Computed values

[PBEsol ΔSCF on r2SCAN geometries] TiN(111)/orthorhombic Hf0.5Zr0.5O2/TiN(111) stack with 5.6 additional O atoms per nm², Hf atom (bonded to 6 O at 2.05 to 2.40 Å and 1 N at 2.09 Å; 2.1 Å from the defect's centre; 2.8 Å into the orthorhombic Hf0.5Zr0.5O2 from the electrode's outer plane that the polarization points towards) at an O vacancy (1.5 Å outside the electrode's outer plane that the polarization points towards) in a stack (remark: atoms' shifts narrowly missed their lab check; one small model of the interface; the oxide has a head-to-head domain wall; includes a wider rearrangement of the stack; atoms move off their sites; without the defect, a final state screened by an electron from the metal, up to 1 eV under the poorly screened one; a final state screened by an electron from the metal, up to 1 eV under the poorly screened one; the frozen core made Hf's shifts 21% too large in test molecules): core-level Hf 4f binding-energy shift (relative to the same atom without the defect) = -0.49 eV, initial-state part of the Hf 4f shift (relative to the same atom without the defect) = -0.49 eV, final-state (screening) part of the Hf 4f shift (relative to the same atom without the defect) = 0.00 eV
[PBEsol ΔSCF on r2SCAN geometries] orthorhombic Hf0.5Zr0.5O2 sandwiched between W(001) electrodes, Hf atom (bonded to 4 O at 2.08 to 2.29 Å and 2 W at 3.04 to 3.12 Å; 2.2 Å from the defect's centre; 2.4 Å into the orthorhombic Hf0.5Zr0.5O2 from the electrode's outer plane that the polarization points towards) at an O vacancy (2.0 Å into the orthorhombic Hf0.5Zr0.5O2 from the electrode's outer plane that the polarization points towards) in a stack (remark: atoms' shifts narrowly missed their lab check; one small model of the interface; without the defect, a final state screened by an electron from the metal, up to 1 eV under the poorly screened one; a final state screened by an electron from the metal, up to 1 eV under the poorly screened one; the frozen core made Hf's shifts 21% too large in test molecules): core-level Hf 4f binding-energy shift (relative to the same atom without the defect) = -0.40 eV, initial-state part of the Hf 4f shift (relative to the same atom without the defect) = -0.12 eV, final-state (screening) part of the Hf 4f shift (relative to the same atom without the defect) = -0.28 eV
[r2SCAN ΔSCF] HZO in Pc, strontium atom occupying a hafnium lattice site next to the hydrogen interstitial, polar orthorhombic phase, Hf and Zr in alternate (001) planes, charge -3, atom: Hf with 1 H at 2.06 Å and 7 O at 2.10 to 2.35 Å, 2.1 Å from the defect (remark: such values missed their lab check, which had only other elements; the frozen core may make Hf's shifts 10 to 20% too large): core-level Hf 4f binding-energy shift (relative to the perfect crystal) = -0.50 eV, initial-state part of the Hf 4f shift (relative to the perfect crystal) = -0.37 eV, final-state (screening) part of the Hf 4f shift (relative to the perfect crystal) = -0.13 eV
[r2SCAN ΔSCF] rhombohedral LaAlO3 in R-3c, Ca on La's site next to Hf on Al's site, charge 0, atom: Hf with 6 O at 2.00 to 2.04 Å, part of the defect (remark: such values missed their lab check, which had only other elements; the frozen core may make Hf's shifts 10 to 20% too large): core-level Hf 4f binding-energy shift (relative to Hf on Al's site at charge +1) = -0.15 eV, initial-state part of the Hf 4f shift (relative to Hf on Al's site at charge +1) = -0.16 eV, final-state (screening) part of the Hf 4f shift (relative to Hf on Al's site at charge +1) = 0.01 eV
[PBEsol ΔSCF on HSE06 geometries] monoclinic HfO2(001) on amorphous SiO2, Hf atom (bonded to 6 O at 1.90 to 2.24 Å and 1 H at 1.94 Å; bonded to the added H; 1.6 Å into the monoclinic HfO2 from the interface) at interstitial H (charge -1; 0.4 Å into the monoclinic HfO2 from the interface) in a stack (remark: atoms' shifts narrowly missed their lab check; one small model of the interface; the frozen core made Hf's shifts 21% too large in test molecules): core-level Hf 4f binding-energy shift (relative to the same atom without the defect) = -0.73 eV, initial-state part of the Hf 4f shift (relative to the same atom without the defect) = -0.60 eV, final-state (screening) part of the Hf 4f shift (relative to the same atom without the defect) = -0.13 eV
[PBEsol ΔSCF on HSE06 geometries] Si(001)/nitrided SiO2/HfO2 stack, Hf atom (bonded to 7 O at 2.02 to 2.55 Å; 1.9 Å into the amorphous HfO2 from the SiO2/HfO2 interface nearest the channel's upper face) in a stack (remark: atoms' shifts narrowly missed their lab check; one small model of the interface; a final state kept from drawing electrons into an empty level; the frozen core made Hf's shifts 21% too large in test molecules): core-level Hf 4f binding-energy shift (relative to the mean line inside the amorphous HfO2) = 0.37 eV, initial-state part of the Hf 4f shift (relative to the mean line inside the amorphous HfO2) = 0.31 eV, final-state (screening) part of the Hf 4f shift (relative to the mean line inside the amorphous HfO2) = 0.06 eV